Simulation summary

formula, case, theory, remark, "E_th (thermochemical, 0 K) [eV]"
"gas-phase dissociative electron attachment e⁻ + Rh(acac)(C4H6) → Rh(acac)⁻ + 1,3-C4H6", "acac: acetylacetonato, ligand: butadiene", PBE0-D3(BJ)//ωB97X-D3(BJ), not checked against measurements; a ground state's spin is unsure, 2.48
gas-phase dissociative electron attachment e⁻ + HfEtCl2 → HfCl2⁻ + C2H5, -, CCSD(T)//ωB97X-D3(BJ), not checked against measurements, 1.48
gas-phase dissociative electron attachment e⁻ + Si(OH)(OtBu) → Si(OH) + OtBu⁻, -, ωB97M-V//ωB97X-D3(BJ), not checked against measurements, 3.12
gas-phase dissociative electron attachment e⁻ + Y(iPr-fmd) → Y + iPr-fmd⁻, "iPr-fmd: N,N'-diisopropylformamidinato", B2GP-PLYP-D3(BJ)//ωB97X-D3(BJ), not checked against measurements; an atom's spin-orbit lowering may be too small, 2.78
gas-phase dissociative electron attachment e⁻ + MgCl(OMe) → MgCl⁻ + OCH3, -, r2SCAN-D4//ωB97X-D3(BJ), not checked against measurements, 2.37
electron-attachment-induced fragmentation of vapor-phase POBr into PO⁻ and neutral Br, -, PBE0-D3(BJ)//ωB97X-D3(BJ), not checked against measurements, 1.92
electron-attachment-induced fragmentation of vapor-phase HfCl2(NH2)2 into HfCl(NH2)2⁻ and neutral Cl, -, r2SCAN-D4//ωB97X-D3(BJ), not checked against measurements, 4.97
the gas-phase ion-pair formation e⁻ + TiF(OH)3 → Ti(OH)3⁺ + F⁻ + e⁻, -, r2SCAN-D4//ωB97X-D3(BJ), not checked against measurements, 9.90
dissociative electron capture by gaseous GeH3(SiH3) to form the GeH3⁻ anion and neutral SiH3, -, PBE0-D3(BJ)//ωB97X-D3(BJ), not checked against measurements, 1.47
gas-phase ion-pair dissociation e⁻ + CHBrI2 → CBrI2⁺ + H⁻ + e⁻, -, r2SCAN-D4//ωB97X-D3(BJ), not checked against measurements, 10.51
gas-phase ion-pair formation e⁻ + MePO3H2 → CH2P(O)(OH)2⁺ (rearranged) + H⁻ + e⁻, parent molecule: methylphosphonic acid, ωB97M-V//ωB97X-D3(BJ), not checked against measurements, 11.79
gas-phase dissociative ionization e⁻ + GaCl2(OtBu) → GaCl2 + OtBu⁺ (rearranged) + 2 e⁻, -, r2SCAN-D4//ωB97X-D3(BJ), not checked against measurements, 9.46
gas-phase ion-pair dissociation e⁻ + TaCl5(NH3) → TaCl4(NH3)⁺ + Cl⁻ + e⁻, -, PBE0-D3(BJ)//ωB97X-D3(BJ), not checked against measurements, 6.89
the gas-phase ion-pair formation e⁻ + IrCp(C2Me2)(CO) → Ir(C2Me2)(CO)⁺ + Cp⁻ + e⁻, C2Me2: 2-butyne, r2SCAN-D4//ωB97X-D3(BJ), not checked against measurements, 8.88
dissociative ionization of gaseous Bi(SiH3)2 by electron impact to give Bi(SiH3) + SiH3⁺ + 2 e⁻, -, PBE0-D3(BJ)//ωB97X-D3(BJ), not checked against measurements, 10.23
Ti(OH)⁺ formation from gas-phase TiF(OH) (e⁻ + TiF(OH) → Ti(OH)⁺ + F + 2e⁻), -, r2SCAN-D4//ωB97X-D3(BJ), not checked against measurements; an electronic state is unsure, 13.03